Calculated properties

compound & symmetry & theory & remark & energy of mixing ΔE_mix (reference states: MnCo2Al and MnCu2Al, both in space group Fm-3m) [meV/atom] \\
\hline
Mn4CoCu7Al4 & #215 & r2SCAN & doubtful: it includes the strain energy of another functional's geometry & 4.985 \\
MnCoCuAl & F-43m & OFR2 & doubtful: it includes the strain energy of another functional's geometry & 61.10 \\